Simulation summary

1. low-density amorphous structure of InGaZnO4 at 4.75 grams per cubic centimetre, In atom (bonded to 4 O; to 5 O without the defect; 2.49 Å from the defect) at an O vacancy (charge +2; the missing O was bonded to 2 In and 1 Ga; nearest metals In at 1.9 Å, In at 2.5 Å, Ga at 2.7 Å, Ga at 3.4 Å and In at 3.8 Å): r²SCAN (remark: not checked against measurements; a learned potential made the glass; without the cell's charged background, about 0.2 eV higher per unit of positive charge; with the core hole its sign may differ) initial-state contribution to the In 1s binding energy shift from the average over In atoms in the defect-free film 0.56 eV, initial-state In 1s core-level binding energy shift relative to the same atom in the defect-free structure 0.55 eV